Simulation summary

* orthorhombic La2NiCuGe4 (space group Amm2): r2SCAN meta-GGA bulk modulus B 95 GPa
* RuPSe (space group P21/c): r2SCAN meta-GGA average Bader volume of Ru 14.8 Å³, average Bader volume of P 16.0 Å³, average Bader volume of Se 18.5 Å³
* rhombohedral La2RhTe (space group R-3m): r2SCAN+rVV10 interband ε2 at 0.5 eV 2.9, interband ε2 at 0.75 eV 5.8, interband ε2 at 1 eV 7.6, interband ε2 at 1.25 eV 7.0, interband ε2 at 1.5 eV 9.8, interband ε2 at 2 eV 7.4
* monoclinic C2H9MnNO7P2 (space group Cc): r2SCAN+U+rVV10 me* at 5° from [10−1] 0.68 m_e, b-axis electron effective mass 0.73 m_e, me* at 30° from [101] 0.74 m_e
* trigonal Fr3K(SeO3)2 (space group P-3m1): r2SCAN meta-GGA computed VBM–CBM gap 4.53 eV
* monoclinic MnGaCl5 (space group C2/c): r2SCAN+U+rVV10 nearest-neighbour Ga–Cl distance 2.18 angstrom, nearest-neighbour Mn–Cl distance 2.43 angstrom
* cubic CaFeAl3 (space group Pm-3m): r2SCAN meta-GGA principal component of the electric field gradient at the calcium site 0.00 ×10²¹ V/m², principal component of the electric field gradient at the iron site 0.00 ×10²¹ V/m², principal component of the electric field gradient at the aluminum site -5.94 ×10²¹ V/m², η of the EFG at Al 0.00, absolute value of the nuclear quadrupole coupling constant of aluminum 21.1 MHz, highest zero-field quadrupole resonance frequency of the Al nuclei 6.32 MHz
* orthorhombic ordered Hf0.5Zr0.5Si (space group Pmn2_1): r2SCAN meta-GGA real part ε1 of the complex permittivity for 633 nm light 0.74, ε″(633 nm) 19